DFT results

HISS run on monoclinic hafnium oxide, Nb-H pair (Nb_Hf–Hᵢ), total magnetic moment 0 μB for q = 0 and 1 μB for q = -1 (remark: this method missed its lab check) finished: (1−/0) acceptor level above the valence band = 4.73 eV, (1−/0) acceptor level below the conduction band = 1.84 eV
GGA-PBEsol run on antipolar orthorhombic (Pbca) Hf0.5Zr0.5O2 with Tm on 18.8% of the cation sites and compensating vacancies on 4.69% of the O sites, stress-free, one quasi-random Hf13Zr13Tm6O61 cell (remark: not checked against measurements; a more distorted form of the stress-free antipolar phase is lower) finished: pseudocubic short-axis length = 5.088 angstrom, median of the three pseudocubic lattice parameters = 5.127 angstrom, maximum pseudocubic lattice parameter = 5.206 angstrom
r²SCAN run on InAs in F-43m, in biaxial tension in (110), equal strains in the plane, free along its normal (remark: not checked against measurements) finished: first-peak true stress of the perfect crystal in biaxial tension = 9.88 GPa, nominal equibiaxial strain at the stress maximum = 18 %, ideal strength normalized by the biaxial modulus = 0.087
PBEsol ΔSCF on r2SCAN+rVV10 geometries run on hydroxylated α-Al₂O₃(0001) surface with 15.3 bridging OH groups per nm², C atom (in C13H17HfO; bonded to H, 2 C and Hf; C-C 1.45 to 1.46 Å, C-Hf 2.49 Å) of the adsorbed product of the step O-H* + Hf(MeCp)2Me(OMe) → O-Hf(MeCp)2(OMe)* + CH4, surface coverage 0.73 nm⁻² (remark: not checked against measurements; the product may have lower forms) finished: core-level C 1s binding-energy shift (relative to C bonded to H, 2 C and Hf in gaseous Hf(MeCp)2Me(OMe), a mean over 4 such atoms) = -2.76 eV
r2SCAN on r2SCAN+rVV10 geometries run on pristine aluminum (111) substrate, C atom (in CO; bonded to O, and to Al of the surface) of the adsorbed product of the step Ni(CO)4 → Ni(CO)3* + CO*, surface coverage 0.91 nm⁻² (remark: the product may have lower forms) finished: atoms-in-molecules (AIM) charge on C in the ground state = 0.60 e, QTAIM charge of C in the presence of the core hole, including the hole's charge = -0.06 e, number of electrons gained by the adsorbate on core-hole formation from Bader analysis, which overestimates the charge transfer = 1.11
RPBE//rev-vdW-DF2 run on the reaction SiH3N(CH3)2* → SiH2N(CH3)2* + H* on Si-terminated IrSi(011) (axes b < a < c) precovered with 5.1 F per nm², 1.57 nm² cell (remark: it may split as it lands; only an estimate, as no saddle converged) finished: barrier height from the adsorbed reactant to the transition state = 0.30 eV
ωB97X-D3(BJ) run on gaseous Cu(nacnac)(OH2)⁻, doublet, in loosely held pieces, anion of: aqua(N,N'-dimethyl-2,4-pentanediiminato)copper (remark: the ion is at best metastable) finished: minimum Cu-N distance = 1.998 angstrom, distance between Cu and O = 3.621 angstrom
PBEsol on HSE06 geometries run on cubic gallium arsenide, S-vacancy pair (S_As–V_Ga), charge 0, spin 1, about Cs symmetry, nucleus: Ga with 4 As at 2.44 to 2.47 Å, 2.44 Å from the atom with the most spin, mean of 2 alike (remark: the ground state is unsure; the isotropic part lacks core polarization) finished: ⁶⁹Ga isotropic hyperfine coupling = -10.5 MHz, Ga-69 dipolar hyperfine constant A_dip (A∥ = A_iso + 2A_dip) = 1.71 MHz